Simulation summary

compound & system & method & remark & result \\
\hline
reaction RuO(EtCp)* → RuO* + (EtCp)* on Ru(0001) & - & harmonic transition-state theory on optB88-vdW//rev-vdW-DF2 & the same calculation in rev-vdW-DF2 missed its lab check on barriers; DFT didn't follow the whole path & log10 of the forward rate constant in s⁻¹ (200 °C) -0.2; log10 of the forward rate constant in s⁻¹ (300 °C) 2.0; log10 of the forward rate constant in s⁻¹ (400 °C) 3.6; log10 of the backward rate constant in s⁻¹ (300 °C, per site at unit coverages) 1.5 \\
the reaction Sc(C2H5)Cl2* + H* → ScCl2* + C2H6* on Al/Sc-terminated Al3Sc(111) & - & harmonic transition-state theory on r2SCAN+rVV10//rev-vdW-DF2 & the same calculation in rev-vdW-DF2 missed its lab check on barriers & log10 of the forward rate constant in s⁻¹ (200 °C, per site at unit coverages) -1.4; log10 of the forward rate constant in s⁻¹ (300 °C, per site at unit coverages) 1.3; log10 of the forward rate constant in s⁻¹ (400 °C, per site at unit coverages) 3.2; log10 of the backward rate constant in s⁻¹ (300 °C, per site at unit coverages) 1.6 \\
the reaction H2* → 2 H* on Si-terminated tetragonal MoSi2(112) precovered with 14.5 O per nm² & 1.24 nm² cell & harmonic transition-state theory on RPBE//rev-vdW-DF2 & the surface itself rearranges; the layer has a lower arrangement that the search missed; may include a further rebuilding of the surface & log10 of the forward rate constant in s⁻¹ (200 °C) -3.0; log10 of the forward rate constant in s⁻¹ (300 °C) -0.6; log10 of the forward rate constant in s⁻¹ (400 °C) 1.1; log10 of the backward rate constant in s⁻¹ (300 °C, per site at unit coverages) -5.9 \\
breakdown of CH2CCHCCH already adsorbed on Ni/Si-terminated NiSi(111) into CH2CCHC* and CH* & - & harmonic transition-state theory on r2SCAN+rVV10//rev-vdW-DF2 & the same calculation in rev-vdW-DF2 missed its lab check on barriers; the saddle has no imaginary mode on a rigid slab; a much lower path may exist & log10 of the forward rate constant in s⁻¹ (200 °C) -8.7; log10 of the forward rate constant in s⁻¹ (300 °C) -4.9; log10 of the forward rate constant in s⁻¹ (400 °C) -2.3; log10 of the backward rate constant in s⁻¹ (300 °C, per site at unit coverages) -1.7; log10 of the reaction probability per collision from the gas (300 °C) 0.0 \\
reaction Mo((CH3)3CN)2(N(CH3)2)(NH2)* + H* → Mo((CH3)3CN)2(NH2)* + HN(CH3)2* on Mo/N-terminated β-Mo2N(001) & - & harmonic transition-state theory on optB88-vdW//rev-vdW-DF2 & the same calculation in rev-vdW-DF2 missed its lab check on barriers; the program warned about an electronic state; the saddle is only one stage's, and another may be higher; DFT didn't follow the whole path & log10 of the forward rate constant in s⁻¹ (200 °C, per site at unit coverages) -4.9; log10 of the forward rate constant in s⁻¹ (300 °C, per site at unit coverages) -1.8; log10 of the forward rate constant in s⁻¹ (400 °C, per site at unit coverages) 0.5; log10 of the backward rate constant in s⁻¹ (300 °C, per site at unit coverages) 4.8 \\
scission of SiCl2CH3* into SiClCH3* and Cl* on the (100) face of the δ phase of Ni2Si terminated by Ni (axes b < a < c) & - & harmonic transition-state theory on r2SCAN+rVV10//rev-vdW-DF2 & the same calculation in rev-vdW-DF2 missed its lab check on barriers & log10 of the forward rate constant in s⁻¹ (200 °C) 10.0; log10 of the forward rate constant in s⁻¹ (300 °C) 10.4; log10 of the forward rate constant in s⁻¹ (400 °C) 10.7; log10 of the backward rate constant in s⁻¹ (300 °C, per site at unit coverages) 9.8 \\
reaction Al(Me-amd)Cl2* → Al(Me-amd)Cl* + Cl* on Al-terminated RuAl(100) & Me-amd: N,N'-dimethylacetamidinate & harmonic transition-state theory on r2SCAN+rVV10//rev-vdW-DF2 & the same calculation in rev-vdW-DF2 missed its lab check on barriers & log10 of the forward rate constant in s⁻¹ (200 °C) 4.9; log10 of the forward rate constant in s⁻¹ (300 °C) 6.3; log10 of the forward rate constant in s⁻¹ (400 °C) 7.3; log10 of the backward rate constant in s⁻¹ (300 °C, per site at unit coverages) 13.1; log10 of the reaction probability per collision from the gas (300 °C) 0.0 \\
the reaction CHCHCHCHCCHC* + O* → CCHCHCHCCHC* + OH* on Ir(111) & - & harmonic transition-state theory on RPBE//rev-vdW-DF2 & - & log10 of the forward rate constant in s⁻¹ (200 °C, per site at unit coverages) -1.4; log10 of the forward rate constant in s⁻¹ (300 °C, per site at unit coverages) 1.2; log10 of the forward rate constant in s⁻¹ (400 °C, per site at unit coverages) 3.1; log10 of the backward rate constant in s⁻¹ (300 °C, per site at unit coverages) 1.9 \\
*SiI3CH2CHCH2 → *SiI2CH2CHCH2 + *I on CoSi2(111) (Si-terminated) & - & harmonic transition-state theory on rev-vdW-DF2 & this method missed its lab check on barriers & log10 of the forward rate constant in s⁻¹ (200 °C) 7.6; log10 of the forward rate constant in s⁻¹ (300 °C) 8.5; log10 of the forward rate constant in s⁻¹ (400 °C) 9.1; log10 of the backward rate constant in s⁻¹ (300 °C, per site at unit coverages) -5.1; log10 of the reaction probability per collision from the gas (300 °C) -3.6 \\
decomposition of surface-bound CH2C(O)CHC(CH2)O to surface-bound CH2C(O)CHC(CH)O and hydrogen adatom on Mo(321) & - & harmonic transition-state theory on rev-vdW-DF2 & this method missed its lab check on barriers & log10 of the forward rate constant in s⁻¹ (200 °C) 9.5; log10 of the forward rate constant in s⁻¹ (300 °C) 10.0; log10 of the forward rate constant in s⁻¹ (400 °C) 10.5; log10 of the backward rate constant in s⁻¹ (300 °C, per site at unit coverages) 2.6 \\
breakdown of Al(CH3)3 already adsorbed on Al/Rh-terminated RhAl(110) into Al(CH3)2* and CH3* & - & harmonic transition-state theory on rev-vdW-DF2 & this method missed its lab check on barriers & log10 of the forward rate constant in s⁻¹ (200 °C) 13.0; log10 of the forward rate constant in s⁻¹ (300 °C) 13.1; log10 of the forward rate constant in s⁻¹ (400 °C) 13.1; log10 of the backward rate constant in s⁻¹ (300 °C, per site at unit coverages) 11.9; log10 of the reaction probability per collision from the gas (300 °C) 0.0 \\
CH3CH(CH3)O* → CH3C(CH3)O* + H* on N/Ti-terminated TiN(100) & - & harmonic transition-state theory on rev-vdW-DF2 & this method missed its lab check on barriers & log10 of the forward rate constant in s⁻¹ (200 °C) 0.1; log10 of the forward rate constant in s⁻¹ (300 °C) 2.3; log10 of the forward rate constant in s⁻¹ (400 °C) 3.9; log10 of the backward rate constant in s⁻¹ (300 °C, per site at unit coverages) 13.1 \\
the reaction cyclo[CH(SiI)CHCHCHCH]* → cyclo[CH(Si)CHCHCHCH]* + I* on Sc/Si-terminated ScSi(010) (axes c < a < b) & - & harmonic transition-state theory on optB88-vdW//rev-vdW-DF2 & the same calculation in rev-vdW-DF2 missed its lab check on barriers; the path may rise further; a lower path, on which other bonds change too, may exist; the barrier may be far too high, as the path may not begin at the reactant's lowest pose; only an estimate, as no saddle converged & log10 of the forward rate constant in s⁻¹ (200 °C) 4.3; log10 of the forward rate constant in s⁻¹ (300 °C) 5.6; log10 of the forward rate constant in s⁻¹ (400 °C) 6.5 \\
the reaction Ta(CH3)3Cl2* + H* → Ta(CH3)2Cl2* + CH4* on Al-terminated Al3Ta(110) & - & harmonic transition-state theory on optB88-vdW//rev-vdW-DF2 & the same calculation in rev-vdW-DF2 missed its lab check on barriers; an adsorbed state has a lower form, perhaps behind a barrier; a lower minimum lies just before the saddle & log10 of the forward rate constant in s⁻¹ (200 °C, per site at unit coverages) 6.9; log10 of the forward rate constant in s⁻¹ (300 °C, per site at unit coverages) 7.5; log10 of the forward rate constant in s⁻¹ (400 °C, per site at unit coverages) 7.9 \\
surface reaction AlBrI2* → AlI2* + Br* on the Al-terminated γ-TiAl(110) surface & - & harmonic transition-state theory on RPBE//rev-vdW-DF2 & - & log10 of the forward rate constant in s⁻¹ (200 °C) 11.7; log10 of the forward rate constant in s⁻¹ (300 °C) 11.8; log10 of the forward rate constant in s⁻¹ (400 °C) 11.9; log10 of the backward rate constant in s⁻¹ (300 °C, per site at unit coverages) 11.1; log10 of the reaction probability per collision from the gas (300 °C) 0.0 \\
breakdown of Al(CH3)Cl2 already adsorbed on Al/Co-terminated CoAl(110) into AlCl2* and CH3* & - & harmonic transition-state theory on optB88-vdW//rev-vdW-DF2 & the same calculation in rev-vdW-DF2 missed its lab check on barriers & log10 of the forward rate constant in s⁻¹ (200 °C) 5.9; log10 of the forward rate constant in s⁻¹ (300 °C) 6.9; log10 of the forward rate constant in s⁻¹ (400 °C) 7.7; log10 of the backward rate constant in s⁻¹ (300 °C, per site at unit coverages) 5.4; log10 of the reaction probability per collision from the gas (300 °C) 0.0 \\
W(CH3NCH2)* dissociation to W* + CH3NCH2* over the Si-terminated tetragonal WSi2(112) slab & - & harmonic transition-state theory on optB88-vdW//rev-vdW-DF2 & the same calculation in rev-vdW-DF2 missed its lab check on barriers; an earlier saddle may be higher & log10 of the forward rate constant in s⁻¹ (200 °C) -2.5; log10 of the forward rate constant in s⁻¹ (300 °C) 0.3; log10 of the forward rate constant in s⁻¹ (400 °C) 2.2 \\
SiHN(C(CH3)(NCH3))(CH3)* → Me-amd* + SiH* on the Ni(111) surface & Me-amd: N,N'-dimethylacetamidinate & harmonic transition-state theory on rev-vdW-DF2 & this method missed its lab check on barriers & log10 of the forward rate constant in s⁻¹ (200 °C) 11.0; log10 of the forward rate constant in s⁻¹ (300 °C) 11.4; log10 of the forward rate constant in s⁻¹ (400 °C) 11.6; log10 of the backward rate constant in s⁻¹ (300 °C, per site at unit coverages) 10.3 \\
breakdown of SiH3SiH2 already adsorbed on Co/Si-terminated CoSi(100) into SiH3* and SiH2* & - & harmonic transition-state theory on rev-vdW-DF2 & this method missed its lab check on barriers; the saddle has no imaginary mode on a rigid slab & log10 of the forward rate constant in s⁻¹ (200 °C) 8.9; log10 of the forward rate constant in s⁻¹ (300 °C) 9.6; log10 of the forward rate constant in s⁻¹ (400 °C) 10.1; log10 of the backward rate constant in s⁻¹ (300 °C, per site at unit coverages) 11.9 \\
surface decomposition of OSiO* to SiO* + O* on the Si termination of TiSi2(111) in the C54 phase & - & harmonic transition-state theory on rev-vdW-DF2 & this method missed its lab check on barriers; the surface itself rearranges & log10 of the forward rate constant in s⁻¹ (200 °C) 7.4; log10 of the forward rate constant in s⁻¹ (300 °C) 8.4; log10 of the forward rate constant in s⁻¹ (400 °C) 9.1 \\
reaction NbCp(CO)4* + H* → Nb(CO)4* + CpH* on Si-terminated NbSi2(10-12) & - & harmonic transition-state theory on optB88-vdW//rev-vdW-DF2 & the same calculation in rev-vdW-DF2 missed its lab check on barriers; the saddle is only one stage's, and another may be higher; the barrier may be far too high, as the path may not begin at the reactant's lowest pose; DFT didn't follow the whole path & log10 of the forward rate constant in s⁻¹ (200 °C, per site at unit coverages) -4.8; log10 of the forward rate constant in s⁻¹ (300 °C, per site at unit coverages) -1.5; log10 of the forward rate constant in s⁻¹ (400 °C, per site at unit coverages) 0.8 \\
the reaction CH2F2* → CHF2* + H* on Rh(111) & - & harmonic transition-state theory on r2SCAN+rVV10//rev-vdW-DF2 & the same calculation in rev-vdW-DF2 missed its lab check on barriers; the slab's lower magnetic state isn't used & log10 of the forward rate constant in s⁻¹ (200 °C) 6.9; log10 of the forward rate constant in s⁻¹ (300 °C) 7.8; log10 of the forward rate constant in s⁻¹ (400 °C) 8.4; log10 of the backward rate constant in s⁻¹ (300 °C, per site at unit coverages) 4.3; log10 of the reaction probability per collision from the gas (300 °C) -4.3 \\
the reaction IrI* → Ir* + I* on Si-terminated IrSi(011) (axes b < a < c) & - & harmonic transition-state theory on rev-vdW-DF2 & this method missed its lab check on barriers & log10 of the forward rate constant in s⁻¹ (200 °C) 6.5; log10 of the forward rate constant in s⁻¹ (300 °C) 7.5; log10 of the forward rate constant in s⁻¹ (400 °C) 8.2; log10 of the backward rate constant in s⁻¹ (300 °C, per site at unit coverages) 12.5 \\
surface reaction Ti(CH3)* + H* → Ti* + CH4* on the Al-terminated Al3Ti(110) surface & - & harmonic transition-state theory on rev-vdW-DF2 & this method missed its lab check on barriers; the saddle is only one stage's, and another may be higher; DFT didn't follow the whole path & log10 of the forward rate constant in s⁻¹ (200 °C, per site at unit coverages) 9.1; log10 of the forward rate constant in s⁻¹ (300 °C, per site at unit coverages) 9.9; log10 of the forward rate constant in s⁻¹ (400 °C, per site at unit coverages) 10.5; log10 of the backward rate constant in s⁻¹ (300 °C, per site at unit coverages) 9.0 \\